PBEsol on rescaled r²SCAN geometries run on cubic RuAl (Pm-3m, no. 221), free-standing (110) nanofilm (thickness 1.9 nm), thickness: 9 atomic layers, top-side adsorbate: ordered N at 7.9 atoms/nm², temperature: 300 K, transport direction: [1-10] (remark: not checked against measurements) finished: width-normalized ballistic conductance at ΔE_F = -0.2 eV = 19.7 G₀/nm, width-normalized ballistic conductance at ΔE_F = -0.1 eV = 19.3 G₀/nm, width-normalized ballistic conductance at ΔE_F = +0.1 eV = 15.2 G₀/nm, width-normalized ballistic conductance at ΔE_F = +0.2 eV = 13.5 G₀/nm